Computed values

compound	space group	system	method	computed band gap [eV]	lab value
wurtzite AlSb	P63mc	-	HSE06	1.6	AlSb (sphalerite, F-43m): band gap 1.6 eV (298 K)
SnGe3S2Se2	Pm	-	rev-vdW-DF2	0.8	-
Sb2SeTe2	-	2D sheet, double layer, interlayer rotation 180°, Te at the Sb top site	PBE+D3(BJ)	0.4	-
GaInS2	-	2D sheet, 2L, θ = 180°, S-over-hollow registry	HSE06@PBE	2.2	-